Computed values

## tetragonal Hf3Ge2(100) surface [P4/mbm], 3.5 Å film
DFT (PBEsol) results
E_surf: 2.40 J/m2

## CaCuP [P63/mmc], (11-20) surface, 6.0 Å film
DFT (PBEsol) results
electron affinity (EA): 3.65 eV

## rhombohedral AuInO2(10-10) surface [R-3m], 5.7 Å film
DFT (PBEsol) results
average DOS within approximately ±0.2 eV of the Fermi level: 0.675 states/eV per atom

## tetragonal Ti2N(001) surface [I4_1/amd], 6.5 Å film
DFT-LDA results
⟨dNN⟩: 2.019 Å
z_max − z_min of the slab's atomic positions: 4.580 Å
minimum interatomic distance: 1.964 Å